Computed values

compound, space group, system, method, remark, result
ZrAl3, #221, vacancy-N pair (Vac_{Al}–N_{i}), PBEsol + defect scattering theory, not checked against measurements, residual resistivity per atomic percent in the dilute limit 12.0 μΩ cm per at.%
HfO2, #29, "Mg incorporated on the Hf sublattice, net spin 1 μB at charge -1 and 0 μB at charge -2", HISS, one charge is never the lowest (negative U); such values missed their lab check, "E(q = -1, Req of q = -2) − E(q = -1, Req of q = -1) 1.50 eV; electron–phonon coupling strength (Huang–Rhys factor) in charge state -1, from the geometry of charge state -2 43; effective harmonic phonon energy of the q = -1 potential energy curve in the -1/-2 configuration coordinate diagram 31 meV; E(q = -2, Req of q = -1) − E(q = -2, Req of q = -2) 1.56 eV; electron–phonon coupling strength (Huang–Rhys factor) in charge state -2, from the geometry of charge state -1 40; effective harmonic phonon energy of the q = -2 potential energy curve in the -1/-2 configuration coordinate diagram 34 meV"
fragmentation of surface-bound Mo(C6H6)2(NH3) into surface-bound Mo(C6H6)(NH3) and C6H6 on the (001) face of beta-Mo2N terminated by molybdenum and nitrogen, -, -, RPBE//rev-vdW-DF2, "this method puts whole depositions too far uphill; an adsorbate's ring lies on the surface, and has nearly left its metal; close to its periodic image, so may depend on the cell's size", ΔE of reaction with adsorbates at infinite separation -0.55 eV
CO adsorbed on Si-terminated IrSi(011) (axes b < a < c) precovered with 2.5 Cl per nm², -, 1.57 nm² cell, rev-vdW-DF2, -, net atoms-in-molecules (AIM) charge of the adsorbate -0.21 e; adsorption-induced work function change 0.08 eV; highest harmonic vibrational frequency of the adsorbate 1847 1/cm